At the r2SCAN level, interstitial helium atom at the Frank partial dislocation bounding an extrinsic stacking fault in cubic Si (Fd-3m, cubic) (Burgers vector 1/3⟨111⟩, line along ⟨110⟩, fault plane (111), core structure: 5/7 ring, with every atom fourfold, one defect per 15.4 Å of line) shows a dNN(He), bulk, q = 0 of 2.40 angstrom, a Löwdin atomic charge on He in the bulk (q = 0) of 0.06 e and a ΔV_rel (bulk, q = 0) of 4.4 Å³.